First-principles data

crystal; symmetry; case; method; remark; result
bixbyite Y2O3; -; (F_O + Ca_Y) complex, charge -1, spin 1/2, on the Y site with 6 O at a mean 2.28 Å, about C1 symmetry, nucleus: Y with 6 O at 2.24 to 2.38 Å, 3.82 Å from the atom with the most spin; PBEsol on HSE06 geometries; "hardly checked against measurements for such a metal; the orbital term is left out, and may be large; the isotropic part lacks core polarization"; "⁸⁹Y isotropic hyperfine coupling constant -25.8 MHz; axial component b of the ⁸⁹Y hyperfine tensor (where A∥ = a + 2b) -2.46 MHz"
O vacancy with added 2 H near the interface of SiO2 on the polar faces of 4H-SiC; -; 2.6 Å into the amorphous SiO2 from interface 1, the Si face (0001) of 4H-SiC against SiO2; r2SCAN meta-GGA; "one site in one model; includes a wider rearrangement of the stack; its rebonding leaves an atom further out short of a bond; the same calculation in HSE06 missed its lab check"; position of the +2/0 charge transition level relative to the valence-band maximum of 4H-SiC 0.65 eV
cubic BN; No. 216; N recoil, one 29.7 eV recoil event along [0.17 -1 0.01] in a 184-atom cell at 0 K, 4-fold coordinated by B, launched 48° from the vector to a bonded neighbour, initial line of flight passing 0.6 Å from the N atom 3.6 Å ahead; r2SCAN molecular dynamics; -; "time of maximum potential energy 26.2 fs; PKA displacement at the potential energy maximum 2.34 Å; minimum B–B distance reached in the cell 2.16 Å; B–N distance of closest approach in the simulation cell 1.22 Å; minimum N–N distance reached in the cell 1.20 Å"
Ia-3 In2O3 with 4.8×10²⁰ Ti atoms/cm³ occupying 1.56% of the In positions; -; periodically repeated neutral dopants, site with 6 O neighbors and point symmetry 2, r2SCAN lattice constants of the pristine host, no SOC; r2SCAN meta-GGA; "the same calculation in HSE06 missed its lab check; another form is close in energy, and other methods may prefer it"; theoretical change in Eg with doping (host-like valence edge to host-like conduction edge) 0.035 eV
α-quartz GeO2; No. 152; H_O; HSE06 hybrid DFT; "a charge may not be stable; the host's gap may be too narrow; this method missed its lab check"; "trap depth Ec − Et (1+/0) 1.10 eV; trap depth Ec − Et (0/1−) 0.94 eV"
α-cristobalite SiO2(101) with 4.9 × 10¹⁴ NH2 cm⁻²; -; etch step (*O)3SiF + HCl(g) → (*O)2SiClF + *OH (HCl breaking the Si-O back bond), 1.63 nm² supercell; transition-state theory on HSE06-D3(BJ)//r2SCAN+rVV10 with a ωB97M-V cluster correction; "r2SCAN+rVV10 missed its lab check on barriers; a proton is already shared or passed in the adsorbed state; the surface is metastable, as it has a lower form"; "log10 of the elementary-step rate constant in s⁻¹ from the adsorbed state at T = 25 °C -16.3; log10 of the elementary-step rate constant in s⁻¹ from the adsorbed state at T = 250 °C -3.8; log10 of the elementary-step rate constant in s⁻¹ from the adsorbed state at T = 600 °C 2.9"
monoclinic HfO2; P21/c; Zr on Hf's site next to interstitial Cu, charge 0, spin 1/2, about C1 symmetry, nucleus: Zr with 7 O at 2.10 to 2.32 Å and 1 Cu at 2.55 Å, part of the defect and with the most spin; HSE06 hybrid DFT; "hardly checked against measurements for such a metal; this charge is never the stable one; the orbital term is left out, and may be large; the isotropic part lacks core polarization"; b(⁹¹Zr) (axial hf coupling, A∥ = a + 2b) -13.4 MHz
amorphous In-Zn oxide (In:Zn = 1:3); -; "Zn atom (neighbours O at 1.94, 1.96, 2.03 and 2.19 Å; nearest metal Zn at 3.08 Å; 7.52 Å from the defect) at an O vacancy holding one H (charge 0; as H on metal; the missing O was bonded to 2 In and 2 Zn; nearest metals In at 2.0 Å, Zn at 2.1 Å, Zn at 2.3 Å, In at 2.6 Å and Zn at 2.7 Å)"; HSE06 on r2SCAN geometries; "not checked against measurements; a learned potential made the glass; it may ionize in a larger cell; the isotropic part lacks core polarization; this form is never the stable one in HSE06"; "⁶⁷Zn Fermi contact coupling constant 16.6 MHz; principal ⁶⁷Zn hyperfine coupling constant of smallest magnitude 15.8 MHz; intermediate-magnitude principal value of the ⁶⁷Zn hyperfine tensor 16.1 MHz; principal ⁶⁷Zn hyperfine coupling constant of largest magnitude 17.9 MHz"
hexagonal La2O3; P-3m1; Ge on La's site next to interstitial H, charge +1, spin 1/2, about Cs symmetry, nucleus: O with 1 H at 0.98 Å and 5 La at 2.58 to 2.85 Å, 3.28 Å from the atom with the most spin; HSE06 hybrid DFT; this charge is never the stable one; "¹⁷O isotropic hyperfine coupling constant -14.8 MHz; electron–nuclear dipolar coupling constant T for ¹⁷O (A∥ = A_iso + 2T) -3.74 MHz; ¹⁷O quadrupolar coupling constant CQ -7.05 MHz; nuclear quadrupole coupling asymmetry η 0.06; local spin population from Voronoi analysis 0.020 electrons; s-orbital spin population in the atom's PAW sphere 0.002 electrons"
baddeleyite (ZrO2); -; (Va_O + Sr_Zr) complex, charge -1, spin 1/2, on the O site with 3 Zr at a mean 2.09 Å, about C1 symmetry, nucleus: Sr with 6 O at 2.29 to 2.53 Å, part of the defect, 3.78 Å from the atom with the most spin; PBEsol on HSE06 geometries; -; "⁸⁷Sr quadrupole coupling e²Qq/h 92.5 MHz; local spin population from Voronoi analysis 0.143 electrons"
a-In-Ga-O (cation ratio In:Ga = 3:1); -; "O atom (bonded to 3 In and 1 Ga; 2.69 Å from the defect) at an O vacancy (charge 0; the missing O was bonded to 3 In and 1 Ga; nearest metals In at 1.7 Å, In at 2.0 Å, Ga at 2.4 Å, In at 2.7 Å and In at 3.6 Å)"; r2SCAN meta-GGA; "not checked against measurements; a learned potential made the glass; with the core hole its sign may differ"; "initial-state O 1s core-level shift (CLS) from the mean O binding energy in the defect-free film 0.07 eV; ΔEB(O 1s, initial state) with respect to the same site in the defect-free cell 0.00 eV"
β-Si3N4(0001) with NH2 and NH coverages of 6.0 and 6.0 nm⁻²; -; band of the Si-N stretch of NH2 bonded to Si (3 modes per cell) at the reacting site before the step N-H* + Mo(NtBu)2(NMe2)2 → N-Mo(NtBu)2(NMe2)* + HNMe2, 1.5 nm² supercell; GGA-PBEsol; not checked against measurements; surface-normal component of the infrared intensity per cell 54 km/mol
gas-phase ligand-exchange reaction ReF6 + SiH2Cl2 → ReClF5 + SiH2ClF; -; -; r2SCAN-D4//ωB97X-D3(BJ); "not checked against measurements; strong spin-orbit coupling is left out"; ΔH‡ (298 K, doublet path, vs. separated reactants) 100.3 kJ mol⁻¹
vacant N site near the interface of SiO2 on Si3N4; -; 1.8 Å into the a-Si3N4 from interface 1; r2SCAN meta-GGA; "one site in one model; shallow levels aren't counted; the defect moves or rebonds away from this site"; "q(EF = E_VBM), a-Si3N4 1 e; q(EF = E_CBM), a-Si3N4 -1 e"
GaN; -; (Zn_Ga + Mn_Ga) complex, charge 0, spin 3/2, about Cs symmetry, nucleus: Ga with 4 N at 1.93 to 1.97 Å, 3.17 Å from the atom with the most spin, mean of 2 alike; r2SCAN on HSE06 geometries; -; "⁶⁹Ga quadrupolar coupling constant CQ 10.6 MHz; local spin population from Voronoi analysis 0.014 electrons"
SiO2 layer on the (111) surface of silicon; -; "Si atom (bonded to 4 Si at 2.31 to 2.35 Å; 4.0 Å from the defect's centre; 4.2 Å into the Si from the interface) at a Si vacancy (charge 0; 0.9 Å into the Si from the interface) in a stack"; HSE06 hybrid DFT; one small model of the interface; ground-state intrinsic atomic orbital (IAO) charge on the silicon atom -0.01 e
gas-phase dissociative electron attachment e⁻ + ZrH(NHMe)3 → ZrH(NHMe)2 + NHMe⁻; -; -; CCSD(T)//ωB97X-D3(BJ); not checked against measurements; thermochemical threshold at 0 K 3.77 eV
LaF3(0001); -; reaction La* + F* + Htfac(g) → La(tfac)* + HF(g) (tfac = trifluoroacetylacetonate) at a top La atom (originally bonded to 9 F), surface unit cell of 1.33 nm²; r2SCAN+rVV10; not checked against measurements; reaction energy ΔE for taking up the ligand -0.22 eV
lone Fe adatom on the Ru(0001)-(1×1)-H surface with H at the fcc sites; -; -; transition-state theory on rev-vdW-DF2 with r2SCAN+rVV10's prefactor; the same calculation in r2SCAN+rVV10 missed its lab check on barriers; "k_hop per path along the easiest direction (T = 25 °C) 150000 s⁻¹; k_hop per path along the easiest direction (T = 100 °C) 4.6e+06 s⁻¹; k_hop per path along the easiest direction (T = 250 °C) 2.3e+08 s⁻¹; k_hop per path along the easiest direction (T = 400 °C) 2e+09 s⁻¹"
Mn diffusion along the fcc-Cu (001) Σ5 twist grain boundary; -; -; GGA-PBEsol; "the same calculation in r2SCAN missed its lab check; may depend on the cell's width"; "sum of migration energy along [-130] and any defect formation energy 1.02 eV; change in diffusion activation energy from bulk to boundary (direction of lowest activation energy) -1.02 eV; Qgb,min − Q_bulk + E_seg -1.16 eV"
beta-Ga2O3; C2/m; Mg on Ga's site next to Mg on Ga's site, charge 0, spin 1, on the Ga site with 4 O at a mean 1.84 Å and the Ga site with 6 O at a mean 2.00 Å, about C1 symmetry, nucleus: O with 1 Ga at 1.88 Å and 2 Mg at 1.97 to 2.08 Å, with the most spin; HSE06 hybrid DFT; -; "¹⁷O isotropic hyperfine coupling constant -28.2 MHz; electron–nuclear dipolar coupling constant T for ¹⁷O (A∥ = A_iso + 2T) -60.6 MHz; ¹⁷O quadrupolar coupling constant CQ -12.5 MHz; nuclear quadrupole coupling asymmetry η 0.38; local spin population from Voronoi analysis 0.793 electrons; s-orbital spin population in the atom's PAW sphere 0.013 electrons"
amorphous InGaZnO4 with 6.9 OH per nm²; -; "band of the Ga-O stretch of OH bonded to Ga (the higher in wavenumber of 2 such; one mode per cell) at the reacting site before the step O-H* + O-AlCl2* → (O)2AlCl* + HCl (earlier: AlCl3 monomer binds at O-H and loses Cl as HCl), 1.2 nm² cell"; r2SCAN+rVV10; "such values missed their lab check in r2SCAN+rVV10; one small patch, and a learned potential made the glass; other bonds also changed, which the equation doesn't show"; "harmonic vibrational wavenumber ν̃ 675 cm⁻¹; harmonic wavenumber after deuteration (H → D) 681 cm⁻¹"
rock salt ZnO with Al on 8.33% of the cation sites and compensating vacancies on 4.17% of the cation sites; -; stress-free, one quasi-random Zn42Al4O48 cell; r2SCAN+rVV10; this method missed its lab check; energy referenced to the wurtzite polymorph 99.8 meV per formula unit
Si3H8* → SiH3SiH2SiH2* + H* elementary reaction on Si-terminated PtSi ((011) facet, axes b < a < c) with an Si precoverage of 15.8 per nm²; -; 1.58 nm² surface supercell; harmonic transition-state theory on optB88-vdW//rev-vdW-DF2; "the same calculation in rev-vdW-DF2 missed its lab check on clean surfaces' barriers; the surface itself rearranges; the layer rearranges into a lower form than its reference; an adsorbed state may be short-lived; the search may have missed a lower arrangement of the layer"; base-10 logarithm of the per-site reverse rate constant in s⁻¹ at 300 °C and unit coverages -8.2